Simulation summary

Formula; Space group; Case; Theory; Remark; Result
vacancy-compensated In-doped Pca2₁ HfO2, In on 6.25% of cation sites and vacancies on 1.56% of O sites; -; epitaxial constraint: polar phase (001), biaxial strain -2%, orientation of lowest energy for this phase, 1 SQS, Hf30In2O63; DFT-r2SCAN; not checked against measurements; "shortest cell edge in the pseudocubic setting 4.939 Å; intermediate axis length of the pseudocubic unit cell 5.143 Å; max(apc, bpc, cpc) 5.270 Å"
uncovered (110) face of molybdenum; -; "surface Mo atom (bonded to 10 Mo, and to O of the adsorbate; 0.2 Å above the adsorbate-free surface's top heavy atom; one of 3 alike) beside intact adsorbed Hf(OEt)4, surface coverage 0.65 nm⁻²"; r2SCAN ΔSCF on r2SCAN+rVV10 geometries; its lab check passed, but had no case like this; "Mo 3d5/2 BE (vs. EF, one-point calibration to experiment) 227.96 eV; EB(Mo 3d5/2) − EB(substrate Mo 3d5/2) 0.07 eV; initial-state Mo 3d5/2 chemical shift referenced to the substrate signal 0.23 eV; screening component of the substrate-referenced molybdenum 3d5/2 binding-energy shift -0.16 eV"
Zr–O bond cleavage in Zr(OH)3-OZr(OH)3 (a cluster model of ZrO2) by OH⁻ in aqueous solution; -; hydrolytic pathway, 1 M etchant, 2 added explicit waters; ωB97M-V/SMD//B3LYP-D4; "this method missed its lab check; the change with temperature is unreliable; the metal has fewer neighbors than in many solids, so may react far more easily than its film; the metal may hold too few waters; ωB97M-V's barriers on metals are below measured ones; forms with a further bridge, which can be much lower, were left out"; "effective activation Gibbs energy at 80 °C (maximum rise above the lowest preceding minimum, reactants included) 49.0 kJ/mol; log10 of the Eyring rate constant per bond (s⁻¹) at 80 °C and 1 M etchant 5.6"
clean Re(0001) single-crystal surface; -; ordered monolayer of the thiol C6H6S (R-SH → RS* + ½ H2, R = phenyl); r2SCAN+rVV10 on rev-vdW-DF2 geometries; "this kind of calculation missed its lab check; at one density or more, a ring has leant over, and binds through its carbons"; packing density with the lowest energy per molecule among 3.81, 4.36 and 5.08 3.81 molecules/nm²
a Ge dangling bond (backed by two Si and one Ge) with added Cl near the interface of SiO2 on relaxed Si0.75Ge0.25(001); -; 0.9 Å into the Si0.75Ge0.25 from interface 1; HISS; "one site in one model; shallow levels aren't counted; a lower structure may be missing"; stable charge from the valence band maximum to the conduction band minimum of Si0.75Ge0.25 0.00 e
clean InAs(001)(2×4)-β2; -; "reaction H2S(g) → SH* + H* (dissociative adsorption; SH goes to the In atom and H to the As atom) at a threefold atom at the trench's edge and the dimer atom that it bears (bare In and bare As), cell cross-section 2.96 nm² parallel to the surface"; r2SCAN+rVV10; -; "interatomic distance of the newly created S-In bond in the reaction product 2.44 Å; interatomic distance of the newly created H-As bond in the reaction product 1.51 Å"
a-InZnO (In:Zn = 1:1); -; O atom (bonded to 2 In and 2 Zn at 2.00 to 2.16 Å), quenched sample no. 5, free of defects; r2SCAN with semicore states; "such values missed their lab check; a learned potential made the glass"; NQCC C_Q for ¹⁷O 2.94 MHz
step TiCl4* + SiI3* → TiCl3* + SiClI3* on the Si-terminated (021) facet of C49-TiSi2 (axes a < c < b); -; -; rev-vdW-DF2; "this method missed its lab check; the surface itself rearranges; an adsorbate has partly split; close to its periodic image, so may depend on the cell's size; DFT didn't follow the whole path"; activation barrier with respect to the separately adsorbed reactants 0.47 eV
α-Al2O3 (surface orientation (1-102), no adsorbates); -; ordered monolayer of the alcohol C18H38O (R-OH → RO* + H*, R = octadecyl, H* on a surface anion), coverage 2.74 molecules nm⁻², 2 per surface cell; BEEF-vdW on rev-vdW-DF2 geometries; "this kind of calculation missed its lab check; such changes were mostly too negative"; work function shift ΔΦ on coating (vacuum-level step, excluding band bending) -0.54 eV
bare Al(111); -; ordered monolayer of the carboxylic acid C12H24O3 (R-COOH → RCOO* + ½ H2, R = 11-hydroxyundecyl), 3.63 molecules per nm², 1 per cell; r2SCAN+rVV10 on rev-vdW-DF2 geometries; "not checked against measurements; a thicker slab binds a little more weakly"; average reaction energy per adsorbate (uncoated surface and gas as reference, negative = favourable) -2.70 eV
hydroxylated α-cristobalite SiO2(101) with 4.9 single silanols per nm²; -; "reaction O-La(C5H5)2* + O3 → O-La(C5H5)(C5H5O3)* (oxidant's insertion; following O-H* + LaCp3 → O-La(C5H5)2* + CpH; the grafted La is bonded to two O and two OH of the surface), cell cross-section 1.63 nm² parallel to the surface"; rev-vdW-DF2//r2SCAN+rVV10; not checked against measurements; product energy referenced to the separated reactants, at the energetically preferred site found -0.91 eV
a-InGaZnO4 obtained at a quenching rate of 3 K ps⁻¹; -; "In atom (bonded to 5 O and 1 H; to 6 O without the defect; 1.94 Å from the defect) at an O vacancy holding one H (charge +1; as H on metal; the missing O was bonded to 2 In and 2 Zn; nearest metals Zn at 1.9 Å, In at 2.0 Å, Zn at 2.3 Å, In at 2.4 Å and Ga at 3.4 Å)"; DFT-r2SCAN; "not checked against measurements; a learned potential made the glass; without the cell's charged background, about 0.2 eV higher per unit of positive charge; with the core hole its sign may differ"; "initial-state contribution to the In 1s binding energy shift from the average over In atoms in the defect-free film 0.72 eV; initial-state indium 1s core-electron binding energy minus that of the same atom without the defect 0.39 eV"
surface reaction Ti(CH3)_ads → Ti(CH2)_ads + H_ads on Ti5Si3(0001), Si/Ti termination; -; -; rev-vdW-DF2; "this method puts whole depositions too far uphill; the program warned about an electronic state"; reaction energy at infinite separation of the adsorbed species -0.92 eV
SiClN(C(CH3)(NCH(CH3)2))(CH(CH3)2) adsorbed on Ni/Si-terminated NiSi(010) (axes b < a < c); -; -; rev-vdW-DF2; -; "shortest C-Si distance (adsorbate C, surface Si) 1.99 Å; shortest N-Si distance (adsorbate N, surface Si) 1.77 Å; shortest Si-Ni distance (adsorbate Si, surface Ni) 2.33 Å; shortest Si(adsorbate)–Si(surface) bond length 2.36 Å; longest carbon-carbon bond length in the adsorbate 1.54 Å; maximum C-N bond length within the adsorbate 1.49 Å"
bilayer of H-WSeTe (Se-W-Te from the bottom) in AbA CaC stacking; -; registry given bottom first, anions in caps; r2SCAN+rVV10; -; "d_int (distance between the layers' facing atomic planes) 3.456 Å; rigid-layer shear (C) mode frequency 12.1 cm⁻¹; rigid-layer LBM frequency 22.8 cm⁻¹"
polar o-phase (Pca21) Hf0.5Zr0.5O2 (001) film with 6 layers of metal ions and vacuum on both sides; -; polar axis c, Hf and Zr in alternating planes, 1×2 cell, with 2 OH⁻ on the positive face and 2 H⁺ on the negative face, doped with 1 Be for Hf and 1 O vacancy per 53 Å² cell, dopants in the outermost cation layer at the negative face; PBEsol on r2SCAN+rVV10 geometries; "the same calculation in r2SCAN+rVV10 missed its lab check; includes a lasting rearrangement of the host; the doped film is only metastable with the dopants in the middle; includes a rearrangement of a face with the dopants in the middle"; segregation energy of Be from the film's middle, negative if favorable -1.781 eV per Be
near-interface oxygen vacancy in the a-Al2O3/ZnO(11-20) stack; -; a-Al2O3 side, 2.1 Å from interface 1, site with 3 Al nearest neighbors; HISS; "one site in one model; shallow levels aren't counted; a lower structure may be missing"; stable charge from the valence band maximum to the conduction band minimum of ZnO 2 e
clean TiN(100); -; N atom (bonded to H, and to Ti of the surface) of intact adsorbed NH, surface coverage 0.86 nm⁻²; PBEsol ΔSCF on r2SCAN+rVV10 geometries; "not checked against measurements; a bond of the surface opens"; EB(N 1s) + Φ(adsorbate-free surface) − EB(N 1s of N bonded to 3 H in gas-phase NH3) -6.57 eV
pristine Cu(111) after an uptake of 4.6 H atoms nm⁻²; -; recoil ejection of Cu from the surface, single MD trajectory, 5.359 eV outward normal recoil of Cu (9 Cu-Cu, 2 Cu-H surface bonds, depth 0.91 Å below the top atom), cell area 0.66 nm², 0 K; r2SCAN molecular dynamics; -; "force pulling the Cu atom back toward the surface at 132.06 fs 0.74 eV/Å; force pulling the Cu atom back toward the surface at 184.88 fs 0.22 eV/Å"
clean (111) face of Y2O3 in the bixbyite structure; -; etch step CH2F2(g) → CH2F (on 1 O and 1 Y) + F (on 3 Y) (CH2F2 breaking its C-F bond), computational cell spanning 1.94 nm² in the surface plane; HSE06-D3(BJ)//r2SCAN+rVV10; not checked against measurements; "activation barrier relative to the adsorbed reactants 1.84 eV; transition state energy ETS referenced to the free reactants 1.05 eV; reverse activation energy 4.28 eV"
amorphous Ga-Zn oxide (Ga:Zn = 2:1); -; "O atom (bonded to 2 Ga and 1 Zn; 3.24 Å from the defect) at an O vacancy with one H 3.6 Å away (charge -1; as H on metal; the missing O was bonded to 2 Ga and 1 Zn; the metals nearest to the vacant site are Ga at 1.5 Å, Ga at 1.6 Å, Zn at 2.1 Å, Ga at 3.2 Å and Ga at 3.2 Å)"; DFT-r2SCAN; "not checked against measurements; a learned potential made the glass; metals trap two of the electrons; includes a lasting rearrangement of the glass; without the cell's charged background, about 0.2 eV higher per unit of positive charge; with the core hole its sign may differ"; "initial-state contribution to the O 1s binding energy shift from the average over O atoms in the defect-free film -0.23 eV; initial-state oxygen 1s core-electron binding energy minus that of the same atom without the defect -0.29 eV"
GaAlSb2; P-4m2, #115; Zr incorporated on the Al sublattice (Zr(Al)), alloy with ordered site occupancies; DFT-HSE06; this method missed its lab check on levels; "0–0 transition energy for hole capture starting from charge state 0 0.58 eV; Franck–Condon relaxation energy on hole trapping by the 0 charge state 0.07 eV; PL peak position for radiative hole capture by the 0 charge state 0.52 eV; emission FWHM at room temperature for hole capture in charge state 0 0.14 eV"
bixbyite indium(III) oxide; -; N incorporated on the O sublattice (N(O)), net magnetization 1 μB (q = 0), 0 μB (q = -1); DFT-HSE06; such energies were too low in their lab check; vertical excitation energy from the defect level to the CBM, initial charge state -1 1.60 eV
zinc-blende ZnS; F-43m; Sc on Zn's site, charge +1, atom: S with 3 Zn at 2.38 Å and 1 Sc at 2.44 Å, 2.4 Å from the defect; HSE06 ΔSCF on r2SCAN geometries; such values missed their lab check, which had only other elements; binding-energy shift of the S 2p photoemission peak from its position in the defect-free material 0.53 eV